Calculated properties

Calculations on B–O bond cleavage in adsorbed BO on Rh(111), leaving B* and O* with rev-vdW-DF2 yield a r(B···O) of the scissile bond in the transition structure of 2.10 Å, a magnitude of the imaginary frequency at the transition state in the rigid-slab approximation of 358 cm⁻¹, a net adsorbate charge at the transition state from Bader analysis of -0.29 e and a zero-point energy contribution to the forward activation barrier of -0.02 eV.

With rev-vdW-DF2, we obtain for the elementary step BOH* + * → OH* + B* on Ru(0001) a r(B···O) of the scissile bond in the transition structure of 2.03 Å, a magnitude of the imaginary frequency at the transition state in the rigid-slab approximation of 309 cm⁻¹, a net adsorbate charge at the transition state from Bader analysis of -0.31 e and a zero-point energy contribution to the forward activation barrier of -0.03 eV.

Calculations on BOC(CF3)(CHC(CF3)(O))* → hfac* + B* on the Ir(211) surface (hfac: hexafluoroacetylacetonate) with rev-vdW-DF2 yield a r(B···O) of the scissile bond in the transition structure of 2.14 Å, a magnitude of the imaginary frequency at the transition state in the rigid-slab approximation of 136 cm⁻¹, a net adsorbate charge at the transition state from Bader analysis of -0.78 e and a zero-point energy contribution to the forward activation barrier of -0.06 eV.

With rev-vdW-DF2, we obtain for the surface reaction BO(ads) → B(ads) + O(ads) on Al/Ni-terminated NiAl(110) (remark: the barrier may be too low, as DFT didn't follow the whole path) a r(B···O) of the scissile bond in the transition structure of 2.08 Å, a magnitude of the imaginary frequency at the transition state in the rigid-slab approximation of 78 cm⁻¹, a net adsorbate charge at the transition state from Bader analysis of -2.14 e and a zero-point energy contribution to the forward activation barrier of -0.03 eV.

Calculations on decomposition of surface-bound BO to B* and O* on Si-terminated C54 TiSi2 (111) with rev-vdW-DF2 (remark: the surface itself rearranges) yield a r(B···O) of the scissile bond in the transition structure of 2.06 Å, a magnitude of the imaginary frequency at the transition state in the rigid-slab approximation of 352 cm⁻¹, a net adsorbate charge at the transition state from Bader analysis of -2.62 e and a zero-point energy contribution to the forward activation barrier of -0.03 eV.